DFT results

Q: What does r2SCAN+rVV10 shifted to the HSE06 gap give for AuSbS$_{3}$ (P2$_{1}$/c, No. 14)?
A: The theoretical absorption edge offset above E$_{g}$ is 0.36 eV, the direct absorption onset at α = 10 μm⁻¹ is 2.12 eV, the direct absorption coefficient at 589 nm is 9.3 per μm and the photovoltaic efficiency limit of a 0.5 μm film from direct optical transitions is 21.9 %.